Simulation summary

Formula, Space group, observed, Functional, Shear modulus [GPa], Young's modulus [GPa]
AlY₁₆Si₁₁, "P-4, no. 81", -, DFT (LDA), 45, 113
W₃C₁₅As₂O₁₅, "P-1, no. 2", -, r2SCAN+rVV10, 4, 12
MgTa2N3, P63/mcm, -, DFT-r2SCAN, 220, 529
Al₅IrOs₃Si, "P4mm, no. 99", -, DFT-PBEsol, 115, 294
V₂C, "P-3m1, no. 164", -, DFT-r2SCAN, 98, 258
In₃Au₈Pd₁₂Mn, "P3m1, no. 156", -, DFT-r2SCAN, 33, 93
SiO₂, "C2/m, no. 12", "SiO2 (amorphous, vitreous silica): Young's modulus = 72 GPa; SiO2 (amorphous, vitreous): shear modulus = 31 GPa (298 K)", r2SCAN+rVV10, 15, 34
Ga₄La₃K, "Pmmn, no. 59", -, r2SCAN+rVV10, 16, 40
Al₂CaS₄, "I422, no. 97", -, DFT-r2SCAN, 25, 63
InScTe₂, "R-3m, no. 166", -, r2SCAN+rVV10, 24, 60
PtNi₂, "P2/m, no. 10", -, DFT-r2SCAN, 95, 248
In₃La₇O₂, "Cmmm, no. 65", -, DFT-r2SCAN, 23, 62
Sn₄B₂O₁₁, "P2/c, no. 13", -, DFT-r2SCAN, 74, 194
Nb₂₆Ti₂AlS₄₈, "P-31m, no. 162", -, DFT-r2SCAN, 56, 134
Th₂NiS₄, "P2₁, no. 4", -, DFT-r2SCAN, 38, 98
Y5IrSn3, Pnma, -, DFT-r2SCAN, 39, 98
CaTh(PO4)2, Pnma, -, DFT-r2SCAN, 44, 115
Bi₁₅RuSc₃₂Sb₁₆, "Pm-3m, no. 221", -, r2SCAN+rVV10, 38, 96
Zn₄Pt₃Ni, "P2/m, no. 10", -, DFT-r2SCAN, 69, 184
NaLi3Si4O10, C2/m, -, r2SCAN+rVV10, 29, 74
LiDyOF2, Cmcm, -, DFT-r2SCAN, 42, 108
ZrThO₄, "P2/c, no. 13", -, DFT-r2SCAN, 73, 191
Be₃HgTe₄, "I-42m, no. 121", -, r2SCAN+rVV10, 31, 80
MoK₃F₆, "Ia-3, no. 206", -, DFT-r2SCAN, 11, 30